First-principles data

An In atom (bonded to 6 O; 3.14 Å from the defect) at interstitial H (charge +1; as a hydroxyl; nearest metals Ga at 2.3 Å, Zn at 2.6 Å, Zn at 2.7 Å, Ga at 2.9 Å and In at 3.1 Å) in low-density a-InGaZnO4 (ρ = 5.53 g/cm³) was studied in LAK on r²SCAN geometries (remark: such values missed their lab check, which had only other elements; a learned potential made the glass), where its ¹¹⁵In NQCC (C_Q) equals 242 MHz.

A C atom (in CH3; bonded to 3 H, and to 2 Ru of the surface) of reacted AlMe2(OiPr) (split into C4H10AlO (on Al and Ru) and CH3 (on Ru)) on bare RuAl(110) (coverage 1.00 per nm²) was studied in PBEsol ΔSCF on r²SCAN+rVV10 geometries (remark: not checked against measurements; other products may be lower), where its ΔBE (C 1s, adsorbate-free surface WF added) vs. C bonded to 3 H and Al in the gas-phase DMAI monomer, AlMe2(OiPr) equals -0.80 eV.

The reaction N-H* + MoCl5 → N-MoCl4* + HCl at a full inhibitor layer of benzotriazole (bound by benzotriazole + NH2* → C6H4N3* + NH3; 3.4 per nm²), less one molecule per cell, on a-Si3N4 slab terminated by NH2 (4.3 nm⁻²) and NH (4.3 nm⁻²) (simulation cell cross-section 1.16 nm²) was studied in HSE06-D3(BJ)//r²SCAN+rVV10 (remark: not checked against measurements; its edge-sharing tetrahedra may be unusually reactive; one patch of a glass that a learned potential made; the slab has a lower form), where its net reaction energy with reactants and products at infinite separation equals -0.42 eV.

Within RPBE, beta-tungsten monoboride [No. 63] is found to have a cell parameter a of 3.1928 angstrom, a unit-cell edge length b of 8.5403 angstrom and a unit-cell edge length c of 3.117 angstrom. In experiments on it, a = 3.19 Å (oC8, on the paper's own axes).

Within B3LYP-D4/C-PCM, the intermediate in the aqueous cleavage of the Si-Cl bond of Si(SiH3)3-Cl (a cluster model of silicon after a halogen's etch) by F⁻ (3 further explicit waters, etchant at 1 mol/L, associative path; at this point: adduct) is found to have a Si–Cl(leaving group) distance of 2.722 angstrom, a new Si–F bond length of 1.725 angstrom and a ∠(new ligand–central atom–leaving group) of 180 deg.

gaseous RhCl(PF3) (name: chloro(trifluorophosphine)rhodium) was studied in ωB97X-D3(BJ) (remark: a ground state's spin is unsure), where its Rh partial atomic charge (Hirshfeld) equals 0.35 e, its Cl partial atomic charge (Hirshfeld) equals -0.39 e, its PF3 Hirshfeld charge equals 0.05 e, its Hirshfeld atomic spin population of rhodium equals 1.91, its Hirshfeld atomic spin population of chlorine equals 0.05 and its Hirshfeld spin population on the trifluorophosphine ligand equals 0.04.

Pca2₁ Hf0.5Zr0.5O2 with 3.12% Sr on cation sites, compensated by vacancies on 1.56% of O sites ((111) thin film under +1% biaxial strain, one quasirandom Zr16Hf15SrO63 supercell) was studied in r²SCAN+rVV10, where its mean Bader net atomic charge on strontium equals 1.59 e, its mean Bader net atomic charge on hafnium equals 2.73 e, its mean Bader net atomic charge on zirconium equals 2.69 e and its mean Bader net atomic charge on oxygen equals -1.36 e.

the reaction RhCl2* → RhCl* + Cl* on Rh(211) precovered with 5.6 CO per nm² (1.07 nm² cell) was studied in rev-vdW-DF2, where its length of the breaking Rh-Cl bond in the transition state equals 2.85 angstrom, its abs(ν_imag) at the TS, rigid slab equals 100 cm-1, its Q_ads^TS (Bader, net) equals -0.45 e and its ΔZPE‡ (forward) equals -0.01 eV.